We ran transition-state theory on HSE06-D3(BJ)//r2SCAN+rVV10 on the reaction O-MoCl4* + MeOH → O-MoCl3(OMe)* + HCl (co-reactant's ligand exchange; following O-H* + MoCl5 → O-MoCl4* + HCl; the grafted Mo is bonded to one O of the surface) on α-cristobalite SiO₂(101) terminated by 4.9 non-geminal single silanol groups per nm² (slab model with a 1.63 nm² lateral cell) (remark: r2SCAN+rVV10 missed its lab check on barriers; the products lie above the transition state; the saddle may be that of another motion) and found that its log10 of the rate constant of crossing the barrier in s⁻¹ (from the adsorbed state, 400 °C) is 7.5.

We ran PBEsol on HSE06 geometries on a Ga–Zn defect pair (Ga_Si–Zn_Si) in silicon (charge 0, spin 1/2, about Cs symmetry, nucleus: Zn with 3 Si at 2.32 to 2.40 Å, part of the defect, 2.39 Å from the atom with the most spin) (remark: probably depends on the cell's size) and found that its quadrupole coupling eQVzz/h of ⁶⁷Zn is 55.3 MHz and its net spin on the atom (in its Voronoi cell) is 0.066 electrons.

When the Al₃Ni₂(101̄2) surface (P3̄m1, no. 164) (outer planes as cut: Al/AlNi/AlNi/Al at depths of 0.0/0.7/1.3/2.0 Å, axes: 4.0 × 4.0 × 4.9 Å) is calculated with r2SCAN+rVV10//rev-vdW-DF2 (remark: not checked against measurements), the work function is 4.32 eV.

We ran RPBE at r2SCAN's lattice on N on O's site next to interstitial H in HfSiO4 (I41/amd) (charge +2, C1 symmetry, local vibrational mode: the 2nd highest of 4, a bend or wag of H across its bond to N) and found that its harmonic wavenumber is 1383 cm-1.

We ran r2SCAN+rVV10 on the reaction Ga* + 3 F* + 3 Al(CH3)3(g) → Ga vacancy + Ga(CH3)3(g) + 3 AlF(CH3)2(g) at a top Ga atom (originally bonded to 3 F and 2 O) on fluorinated β-Ga2O3(010), with 11.6 F per nm² (1.37 nm² cell) (remark: this method missed its lab check on which materials etch; the surface is metastable, as it has a lower form) and found that its overall reaction energy per atom removed is 1.49 eV.

We ran LAK on r2SCAN geometries on a Zn atom (bonded to 4 O; 3.42 Å from the defect) at an O vacancy (charge 0; the missing O was bonded to 3 In and 1 Ga; nearest metals In at 1.6 Å, In at 2.2 Å, In at 2.5 Å, Ga at 2.6 Å and Zn at 3.4 Å) in low-density non-crystalline InGaZnO₄ (mass density 4.75 g/cm³) (remark: such values missed their lab check; a learned potential made the glass; the sign means little, as η is near 1) and found that its quadrupole coupling C_Q of ⁶⁷Zn is 15.2 MHz.

We ran LAK on r2SCAN geometries on a Zn atom (bonded to 5 O; 3.01 Å from the defect) at an O vacancy (charge 0; the missing O was bonded to 2 Ga and 1 Zn; nearest metals Ga at 1.4 Å, Ga at 1.7 Å, Zn at 2.0 Å, Zn at 3.0 Å and In at 3.2 Å) in amorphous In-Ga-Zn oxide (In:Ga:Zn = 2:1:2) (remark: such values missed their lab check; a learned potential made the glass) and found that its quadrupole coupling C_Q of ⁶⁷Zn is -11.7 MHz.

When the reaction Cu(CH3C(O)CHC(CH2)O)(P(CH3)3)* → Cu(P(CH3)3)* + CH3C(O)CHC(CH2)O* on Cu(111) is calculated with RPBE//rev-vdW-DF2, the activation barrier from the adsorbed reactant is 0.44 eV.